Computed values

hexagonal HfZrNi6 in P-6m2, uniaxial strain ε = +2% along [11-20] / DFT (PBE) (remark: doubtful) / uniaxial stress σ (positive in tension) 3.931 GPa
GaAl3AsSb3 in Cm, -2% biaxial strain in the (100) plane / PET-OMAD-S (machine-learned potential) / volume per atom 27 Å^3/atom
hexagonal LiInC12 in P6/mmm / MACE-MPA-0 (machine-learned potential) (remark: doubtful: it relaxed to a cell whose proportions differ from the given one's by over 8%) / enthalpy of formation -0.1 eV per atom
4H-SiC, -1.6% equibiaxial strain in (0001) / PET-OMat-S+D3(BJ) (machine-learned potential) / energy difference ΔE with respect to the unstrained lattice 10.28 meV per atom / mean biaxial stress (tension positive) -10.28 GPa
orthorhombic In2TeS in Ima2 / DFT (PBE) / volume per atom 30 Å^3/atom
rutile TaO2 in P42/mnm, at 6 GPa / r2SCAN meta-GGA / electronic density of states near the Fermi level (within about 0.2 eV) 0.364 states/eV per atom
monoclinic GaAl3N4 in C2/m, +2% equibiaxial strain in (001) / DFT (PBEsol) / harmonic mean of the directional hole effective masses 0.480 m0 / energy difference ΔE with respect to the unstrained lattice 9.585 meV per atom / mean biaxial stress (tension positive) 7.493 GPa
Ni5AuSn2 in Amm2 / PET-OMat-S (machine-learned potential) / arithmetic mean of the Voigt and Reuss shear moduli 51.86 GPa / Hill-averaged Young's modulus 139.9 GPa
monoclinic SnSi11 in Cm, under 2 GPa pressure / r2SCAN meta-GGA / maximum first-shell bond length around tin 2.553 Å / volume strain εV -2.433 %
Ca4Cu2PbBi in R-3m / PET-OMAD-S (machine-learned potential) (remark: without LO-TO splitting) / top zone-centre optical mode 183 1/cm
InGaSe3, two-dimensional (2D) nanosheet, uniaxial strain of +2% in the sheet plane, transverse to the shortest primitive vector, no Poisson relaxation / DFT (PBE) (remark: doubtful) / E_vac − E_VBM 6.2 eV
MgZn3O4 in Pm, +1.5% shear strain between [001] and [100] / LDA+U / energy difference ΔE with respect to the unstrained lattice 0.333 meV per atom / shear stress 0.609 GPa
cubic CdCo3Mn4O12 in Im-3 / PBE+U / largest on-site spin moment 3.740 Bohr magnetons
TiTa2NbC4 in R3m, +1% biaxial strain in the (0001) plane / DFT (PBEsol) / electronic density of states near the Fermi level (within about 0.2 eV) 0.320 states/eV per atom / energy difference ΔE with respect to the unstrained lattice 4.163 meV per atom / mean biaxial stress (tension positive) 6.186 GPa
tetragonal Si2CGe in P-4m2 / DFT (PBEsol) / electronic density of states near the Fermi level (within about 0.2 eV) 0.204 states/eV per atom
monoclinic WPtS2Se2 in C2/m / rVV10 / enthalpy of formation -0.3 eV per atom
hexagonal K3Na3Bi2 in P-6m2 / DFT (PBEsol) / calculated energy band gap 0.0 eV
orthorhombic W2Si3Ge in Amm2 / AM05 / enthalpy of formation -0.4 eV per atom
orthorhombic Pb2ZrTiO6 in Amm2 / HSE06 hybrid DFT / calculated energy band gap 3.5 eV
triclinic Li2NiW2O8 in P-1, -1.5% biaxial strain in (010), no Poisson relaxation / MACE-MPA-0 (machine-learned potential) / energy difference ΔE with respect to the unstrained lattice 3.758 meV per atom / mean biaxial stress (tension positive) -3.753 GPa
orthorhombic HfTiN in Cmmm, uniaxial strain ε = -2.4% along [010] / DFT (PBE) / volume per atom 14 Å^3/atom
rhombohedral FeS in R-3m, in the unit cell of MnS / DFT (PBE) / calculated energy band gap 0.0 eV; vs measured: FeS (P-62c): band gap 0.1 eV (p-type)
K3Sb2Cl9 in P321 / DFT-LDA / volume per atom 29 Å^3/atom
Mn2ZrTiO6 in R3 / PBE+U / largest on-site spin moment 4.616 Bohr magnetons